{"formula": "splitting of an adsorbed N2 molecule into 2 N adatoms on Ru(0001)", "xc": "harmonic transition-state theory on r2SCAN+rVV10//rev-vdW-DF2", "remark": "the same calculation in rev-vdW-DF2 missed its lab check on barriers", "log10(k_f/s⁻¹) at 200 °C": -2.4, "log10(k_f/s⁻¹) at 300 °C": 0.1, "log10(k_f/s⁻¹) at 400 °C": 1.9, "log10(k_rev/s⁻¹) at 300 °C, per site at unit coverages": -15.3, "reactive sticking coefficient at 300 °C (log10)": -8.3}
{"formula": "loss of one Cl atom from adsorbed MoCl5 to the Mo(110) surface, leaving MoCl4* and Cl*, at a CH3 precoverage of 7.1 per nm²", "case": "1.12 nm² cell", "xc": "harmonic transition-state theory on r2SCAN+rVV10//rev-vdW-DF2", "remark": "the same calculation in rev-vdW-DF2 missed its lab check on clean surfaces' barriers; the layer rearranges into a higher form than its reference, and a lower one may exist; may be too fast, as any rise to the separated fragments isn't counted", "log10(k_f/s⁻¹) at 200 °C": 7.8, "log10(k_f/s⁻¹) at 300 °C": 8.7, "log10(k_f/s⁻¹) at 400 °C": 9.2, "log10 of the reactive sticking probability at 300 °C, assuming no blocking by the layer": 0.0}